First-principles data

ScFe6Sn6 in P6/mmm; r2SCAN; net magnetization: 0.00 μB/atom
In3CrF6 in Pnnm; r2SCAN+U; bulk modulus K: 28 GPa
RuB4 in Pmmn; r2SCAN; density ρ: 5.93 g/cc; energy relative to competing phases: 98 meV per atom; atomisation energy per atom: 6.28 eV atom⁻¹; density of states at the Fermi level: 0.05 per eV per atom
Ni5Ge2 in P6_3cm; r2SCAN+DMFT at 600 K with a fixed double counting, paramagnetic; PM-state E_gap (DMFT): 0.0 eV; correlation-induced mass enhancement calculated with DMFT: 1.39; γ per formula unit (DMFT): 12.2 mJ/(mol K²); maximum root-mean-square z component of the instantaneous local moment in DMFT: 0.99 Bohr magnetons; largest long-lived local moment of the paramagnet along a single axis from dynamical mean-field theory: 0.08 Bohr magnetons
Sc3IrO in Cmcm; r2SCAN; bulk modulus K: 132 GPa
KCu2TaSe4 in Ama2; r2SCANh; net magnetization: 0.00 μB/atom
NiS3O9 in Cc; r2SCAN+U; net magnetization: 0.00 μB/atom
NbVO4 in Pbcn; HSE06; calculated smallest valence-to-conduction band separation at the same k-point: 2.09 eV
FeAlSi in P4mm; r2SCAN; density ρ: 4.51 g/cc; energy relative to competing phases: 103 meV per atom; atomisation energy per atom: 4.48 eV atom⁻¹; density of states at the Fermi level: 0.35 per eV per atom
Sr3Fe2O5 in Immm; r2SCAN+U; density ρ: 5.18 g/cc; energy relative to competing phases: 15 meV per atom
β-ZrNI; r2SCAN+rVV10; V/N: 21.1 Å³ per atom
Mg4CdS5 in R3m; HSE06; enthalpy of formation: -1.41 eV atom⁻¹